Computed values

[DD-r2SCANH with spin-orbit coupling] CdCu2I4 (space group I-42m, No. 121): excess of the least direct gap over the band gap by DD-r2SCANH = 0.00 eV
[DD-r2SCANH with spin-orbit coupling] FMgNbO3 (space group Pc, No. 7): excess of the least direct gap over the band gap by DD-r2SCANH = 0.13 eV
[DD-r2SCANH with spin-orbit coupling] FLuO (space group P4/nmm, No. 129): excess of the least direct gap over the band gap by DD-r2SCANH = 0.22 eV
[DD-r2SCANH with spin-orbit coupling] CuMgP (space group Pnma, No. 62): excess of the least direct gap over the band gap by DD-r2SCANH = 0.91 eV
[DD-r2SCANH with spin-orbit coupling] Al2Se4Zn (space group I-4, No. 82): excess of the least direct gap over the band gap by DD-r2SCANH = 0.00 eV
[DD-r2SCANH with spin-orbit coupling] Hg2SO4 (space group P2/c): excess of the least direct gap over the band gap by DD-r2SCANH = 0.90 eV
[DD-r2SCANH with spin-orbit coupling] Au3CuS2 (space group R-3m, No. 166): excess of the least direct gap over the band gap by DD-r2SCANH = 0.00 eV
[DD-r2SCANH with spin-orbit coupling] CdO7S2 (space group P21/c, No. 14): excess of the least direct gap over the band gap by DD-r2SCANH = 0.02 eV
[DD-r2SCANH with spin-orbit coupling] AgLi5S3 (space group Imm2, No. 44): excess of the least direct gap over the band gap by DD-r2SCANH = 0.00 eV
[DD-r2SCANH with spin-orbit coupling] Ca2ILa2N3 (space group R-3m, No. 166): excess of the least direct gap over the band gap by DD-r2SCANH = 0.00 eV
[DD-r2SCANH with spin-orbit coupling] KBiF6 (space group Fm-3m): excess of the least direct gap over the band gap by DD-r2SCANH = 0.13 eV
[DD-r2SCANH with spin-orbit coupling] BaMg2Sb2 (space group I4/mmm, No. 139): excess of the least direct gap over the band gap by DD-r2SCANH = 0.23 eV
[DD-r2SCANH with spin-orbit coupling] beta-F6Na2Th: excess of the least direct gap over the band gap by DD-r2SCANH = 0.13 eV
[DD-r2SCANH with spin-orbit coupling] AuI2Rb (space group I-42m, No. 121): excess of the least direct gap over the band gap by DD-r2SCANH = 0.21 eV
[DD-r2SCANH with spin-orbit coupling] AcNaO2 (space group I41/amd, No. 141): excess of the least direct gap over the band gap by DD-r2SCANH = 0.00 eV
[DD-r2SCANH with spin-orbit coupling] Pb2InNbO6 (space group R3): excess of the least direct gap over the band gap by DD-r2SCANH = 0.00 eV